crystal; space group; system; method; remark; result
Co3 Ni2 Pt1; I4_1/amd; -; PBEsol+DMFT; -; "largest screened d-shell local moment in the paramagnetic phase 1.104 Bohr magnetons; largest unscreened (instantaneous) d-shell local moment 1.714 Bohr magnetons; quasiparticle mass enhancement 2.639"
TaSiP; P4/nmm; -; SCAN; -; electronic DOS in a window of about ±0.2 eV centered on the Fermi energy 0.226 states/eV per atom
Sr2CdGeN; P21/m; on the lattice of Sr2ZnGeN; PET-OMat-S (machine-learned potential); -; "G_VRH 20.32 GPa; Young's modulus E in the Hill approximation 54.62 GPa; Poisson's ratio (Voigt–Reuss–Hill average) 0.344; v_L (polycrystal) 4.044 km s⁻¹; transverse elastic wave velocity in the polycrystal 1.970 km s⁻¹; θ_D from the mean sound velocity 229.3 K"
Pb5 Sn1 Te6; C2/m; -; DFT (LDA); -; volume 32.3 Å3/atom
C3 N1 Ti6; C2; cell parameters taken from Zr6C3N; DFT-PBEsol; -; electronic DOS in a window of about ±0.2 eV centered on the Fermi energy 0.663 states/eV per atom
C2H12Ga2N2; P2_1/c; under 4 GPa pressure; r2SCAN+D3(BJ); without LO-TO splitting; ω_max(Γ) 3415 1/cm
Ca2 Te3 Zn1; Immm; -; DFT-HSE06; -; "calculated minimum direct band gap 1.629 eV; hole effective mass m_h* harmonically averaged over directions 0.304 mₑ"
CoPtNi2; I-4m2; -; TM; -; total magnetic moment per atom 0.89 μB per atom